* CoSi2 film grown by thermal ALD from successive CoCl2, SiCl4 and H2 exposures, in that order, on Si-terminated CoSi2(111), doses: 10 Pa for 2 s then 100 Pa for 10 s then 100 Pa for 10 s, with 5 s purges: a mean-field microkinetic model on rev-vdW-DF2 (worse than guessing on published processes) (remark: this model missed its lab check; growth from the precursor alone may be false; some by-products' volatility is assumed; saturation is unsure, as dense layers rebuild the surface; unlimited, CVD-like growth from an endless supply of gas, off the film's composition) net Co gain per ALD cycle at a substrate temperature of 400 °C 18 atoms/nm², net Si gain per ALD cycle at a substrate temperature of 400 °C 0.00 atoms/nm²
* thermal ALD recipe for CoSi on CoSi(100) (Co/Si termination, pulse 1: CpCo(CO)2, pulse 2: SiH3N(CH3)2), doses: 10 Pa for 2 s then 100 Pa for 10 s, with 5 s purges: a mean-field microkinetic model on RPBE//rev-vdW-DF2 (worse than guessing on published processes) (remark: this model missed its lab check; growth from the precursor alone may be false; the model has no sink for the precursor's carbon, so any that stays limits growth; no growth of CoSi, with solid C favoured; that may be false, as this functional puts deposition too far uphill) net Co gain per ALD cycle at a substrate temperature of 100 °C 0.00 atoms/nm², net Si gain per ALD cycle at a substrate temperature of 100 °C 0.00 atoms/nm², net Co gain per ALD cycle at a substrate temperature of 200 °C 0.00 atoms/nm², net Si gain per ALD cycle at a substrate temperature of 200 °C 0.00 atoms/nm², net Co gain per ALD cycle at a substrate temperature of 300 °C 0.065 atoms/nm², net Si gain per ALD cycle at a substrate temperature of 300 °C 0.13 atoms/nm²